First-principles data

A surface In atom (bonded to 5 O; 1.5 Å below the adsorbate-free surface's top heavy atom) beside the adsorbed product of the step O-InMe2* + H2O2 → O-InMe(OMe)* + H2O (earlier: InMe3 binds at O-H and loses Me as CH4) on hydroxylated bixbyite In2O3(111), with 3.4 bridging OH per nm² (coverage 0.56 per nm²) was studied in HSE06 ΔSCF on r²SCAN+rVV10 geometries (remark: its lab check passed, but had no case like this; its calibration, in a metal, may not carry over; the product may have lower forms), where its core-level In 3d5/2 binding energy (from the vacuum level of the adsorbate-free surface, calibrated to one measured line) equals 448.81 eV.
Within RPBE, Ti replacing Al at the Σ11(113)[11̄0] symmetric tilt GB of L1_2-Al₃Sc (solute coverage of one atom per 1.11 nm²) (remark: not checked against measurements) is found to have a Rice-Wang change in the work of separation per solute atom (negative if embrittling) (solute at its most stable site on either fracture surface) of 0.20 eV.
Co(iPr-amd)2 adsorbed on Co/Si-terminated CoSi(100) precovered with 14.1 Si per nm² (1.56 nm² cell, iPr-amd: N,N'-diisopropylacetamidinate) was studied in rev-vdW-DF2 (remark: this method missed its lab check on clean surfaces), where its adsorption energy (negative if bound) equals -2.26 eV.
Within TASK, interstitial H near the interface of pseudomorphic Ge on Si(001) (0.0 Å into the Si from interface 1, bonded to 1 Ge + 1 Si at charge +1, bonded to 1 Si at charge -1) (remark: one site in one model; one charge is only metastable; the same calculation in HSE06 missed its lab check) is found to have a transition level above valence band of Ge (+1/-1) of -0.19 eV and a transition level above valence band of Ge (0/-1) of -0.39 eV.
F_O-Y_Hf in m-hafnium oxide (most favourable atomic arrangement for each defect charge) was studied in HSEsol (remark: the supercell may bias an open shell's anisotropy; not checked against measurements), where its lowest principal value of the elastic dipole (positive if it expands the crystal) (charge -1, Fermi level at the valence band top) equals 8.4 eV, its middle principal value of the elastic dipole (positive if it expands the crystal) (charge -1, Fermi level at the valence band top) equals 10.3 eV and its highest principal value of the elastic dipole (positive if it expands the crystal) (charge -1, Fermi level at the valence band top) equals 15.8 eV.
the tetragonal polymorph of HfO₂ (P42/nmc) with 3.12% of its cation sites taken by Sr and 6.25% by Nb (0 GPa, Hf₂₉Nb₂SrO₆₄ quasirandom supercell, single configuration) was studied in r²SCAN+rVV10 (remark: the tetragonal cell is distorted, and is tetragonal only on average), where its density equals 10.094 g/cm³ and its effective polar phonon frequency equals 259 cm-1.
Within hybrid DFT (HSE06), an added P atom (bonded to 3 Si at 2.27 to 2.31 Å; 0.7 Å into the Si from the interface) at a Si dangling bond (backed by three Si) with P in place of the Si (charge 0; 0.7 Å into the Si from the interface) in a stack of Al2O3 on Si(001) (remark: one small model of the interface) is found to have an intrinsic-atomic-orbital (IAO) charge of P (ground state) of -0.21 e.
The recoil ejection of Zr from the surface of initially bare monoclinic ZrO2(-111), then modified (O replaced by 2 Cl: 3.0 per nm²) (kick along the outward normal to the Zr atom, which has 4 Zr-O and 2 Zr-Cl bonds to the surface and lies 2.35 Å below the highest atom, 1.33 nm² cell at 0 K) was studied in DFT (r2SCAN) (remark: not checked against measurements; the free atom's calculated spin isn't the real one's), where its frozen-atom removal energy (to take neutral Zr far away with every atom frozen) equals 22.32 eV.
Within r²SCAN+rVV10, the removal of one surface atom as Ni(g) on (010) surface of NiSi (indexed in Pnma with b as the shortest axis), initially clean, following adsorption of 28.3 oxygen atoms per nm² (surface area of 1.13 nm² per cell) (remark: not checked against measurements; a rebuilt layer, which a real surface needn't reach; an upper bound; r2SCAN+rVV10's magnetism here may be an artefact; the starting surface has a lower form) is found to have a removal energy (at the easiest site found, with any ligands taken from the surface) of 4.94 eV.
Within r²SCAN+rVV10, the removal of one surface atom as NH3(g) on β-Si₃N₄(101̄0) slab with 3.0 HBr adsorbed per nm² of its initially bare face (surface area of 1.32 nm² per cell) (remark: not checked against measurements; a rebuilt layer, which a real surface needn't reach; an upper bound) is found to have a removal energy (at the easiest site found, with any ligands taken from the surface) of 9.81 eV.
Within r²SCAN+rVV10 on rev-vdW-DF2 geometries, an ordered monolayer of the alkyne C8H6 (R-C≡CH → RCC* + ½ H2, R = phenyl) on adsorbate-free Ni(111) surface (1-molecule cell, 3.21 molecules/nm²) (remark: this kind of calculation missed its lab check; such changes were mostly too negative) is found to have a change in work function on coating of -1.06 eV.
initially unpassivated ruthenium (0001) surface with iodine adsorbed to an areal density of 1.3 atoms/nm² (surface area of 0.76 nm² per cell) was studied in rev-vdW-DF2//r²SCAN+rVV10 (remark: r2SCAN+rVV10 missed its lab check on level shifts), where its work function equals 4.81 eV and its change in work function from the unmodified surface equals -0.42 eV.